Computed values

crystal; symmetry; case; method; result
TiSeS; Imma; 1 + 1 superlattice; r2SCAN meta-GGA; volume 21.1 Å³/atom
Pt₄Ti; R-3m, no. 166; -; HSE06 hybrid DFT; calculated band gap 0.00 eV
Sc₃LaAs₂P₂; Cmmm, no. 65; (1,1) superlattice; r2SCAN meta-GGA; volume 22.0 Å³/atom
PtSnO; Pca21; -; MACE-MPA-0 (machine-learned potential); "shear modulus (Hill average) 39.12 GPa; Young's modulus (Hill average) 106.1 GPa; highest zone-centre vibration of the computed cell 411.3 cm⁻¹; Poisson's ratio (Hill average) 0.356; longitudinal speed of sound in a polycrystal 3.983 km/s; transverse speed of sound in a polycrystal 1.885 km/s"